First-principles data

## cubic Ta<sub>6</sub>PdPt (Pm-3)
EAM (force field) results
shear modulus (Hill average): 49.71 GPa
Young's modulus (Hill average): 135.9 GPa
highest zone-centre vibration of the computed cell: 209.9 cm⁻¹
energy of mixing from Ta3Pt and Ta3Pd in the Pm-3n structure: 0.378 meV/atom
Poisson's ratio (Hill average): 0.367
longitudinal speed of sound in a polycrystal: 3.873 km/s

## NbMo4 (Fmmm)
PET-MAD-S 1.6 (machine-learned potential) results
shear modulus (Hill average): 87.10 GPa
Young's modulus (Hill average): 222.4 GPa
Poisson's ratio (Hill average): 0.277
longitudinal speed of sound in a polycrystal: 5.370 km/s
transverse speed of sound in a polycrystal: 2.985 km/s
elastic Debye temperature: 391.2 K
experiment: Nb0.2Mo0.8 (alloy, bcc, Im-3m): Debye temperature = 461 K (calorimetric)

## Zr2Ag2In3Sn (Fmmm)
PET-OMat-S (machine-learned potential) results
shear modulus (Hill average): 40.95 GPa
Young's modulus (Hill average): 105.6 GPa
highest zone-centre vibration of the computed cell: 202.3 cm⁻¹
energy of mixing from ZrAgIn2 and ZrAgSn2 in the P4/mmm structure: -16.48 meV/atom
Poisson's ratio (Hill average): 0.290
longitudinal speed of sound in a polycrystal: 4.051 km/s

## tetragonal Rh<sub>3</sub>Pt<sub>5</sub> (I4/mmm)
PET-OMAD-S (machine-learned potential) results
shear modulus (Hill average): 105.6 GPa
Young's modulus (Hill average): 279.9 GPa
elastic constant C11: 423.1 GPa
elastic constant C12: 166.5 GPa
elastic constant C13: 213.3 GPa
elastic constant C33: 374.4 GPa

## monoclinic KMgSbBr<sub>4</sub>Cl<sub>2</sub> (C2)
PET-OMat-S (machine-learned potential) results
shear modulus (Hill average): 5.33 GPa
Young's modulus (Hill average): 14.12 GPa
highest zone-centre vibration of the computed cell: 269.5 cm⁻¹
energy of mixing from KMgSbCl6 and KMgSbBr6 in the P312 structure: 0.250 meV/atom
Poisson's ratio (Hill average): 0.324
longitudinal speed of sound in a polycrystal: 2.577 km/s

## hexagonal Mg<sub>2</sub>CuAl (P6<sub>3</sub>/mmc)
PET-OMat-S (machine-learned potential) results
shear modulus (Hill average): 39.92 GPa
Young's modulus (Hill average): 99.72 GPa
elastic constant C11: 132.9 GPa
elastic constant C12: 59.23 GPa
elastic constant C13: 28.32 GPa
elastic constant C33: 108.5 GPa

## tetragonal FeCo<sub>3</sub> (I4/mmm)
MEAM (force field) results
shear modulus (Hill average): 80.91 GPa
Young's modulus (Hill average): 215.3 GPa
elastic constant C11: 275.7 GPa
elastic constant C12: 177.2 GPa
elastic constant C13: 183.7 GPa
elastic constant C33: 267.5 GPa

## cubic BaCa<sub>3</sub>O<sub>4</sub> (Pm-3m)
DFT-r2SCAN results
shear modulus (Hill average): 59.86 GPa
Young's modulus (Hill average): 149.5 GPa
Poisson's ratio (Hill average): 0.249
longitudinal speed of sound in a polycrystal: 6.565 km/s
transverse speed of sound in a polycrystal: 3.797 km/s
elastic Debye temperature: 497.2 K

## monoclinic Sc<sub>5</sub>SbSe<sub>5</sub> (C2/m)
MACE-MPA-0 (machine-learned potential) results
shear modulus (Hill average): 41.26 GPa
Young's modulus (Hill average): 100.0 GPa
Poisson's ratio (Hill average): 0.212
longitudinal speed of sound in a polycrystal: 4.830 km/s
transverse speed of sound in a polycrystal: 2.919 km/s
elastic Debye temperature: 337.2 K

## orthorhombic TiTaW<sub>2</sub> (Imm2)
EAM (force field) results
shear modulus (Hill average): 97.41 GPa
Young's modulus (Hill average): 252.5 GPa
Poisson's ratio (Hill average): 0.296
longitudinal speed of sound in a polycrystal: 4.773 km/s
transverse speed of sound in a polycrystal: 2.568 km/s
elastic Debye temperature: 333.5 K

## W6Ag (R-3)
EAM (force field) results
shear modulus (Hill average): 127.6 GPa
Young's modulus (Hill average): 326.2 GPa
elastic constant C11: 426.0 GPa
elastic constant C12: 160.3 GPa
elastic constant C13: 150.7 GPa
elastic constant C33: 436.1 GPa

## LiNaSe2Zn (C2/m, no. 12)
SevenNet-0 (machine-learned potential) results
shear modulus (Hill average): 12.00 GPa
Young's modulus (Hill average): 30.47 GPa
Poisson's ratio (Hill average): 0.270
longitudinal speed of sound in a polycrystal: 3.212 km/s
transverse speed of sound in a polycrystal: 1.803 km/s
elastic Debye temperature: 210.7 K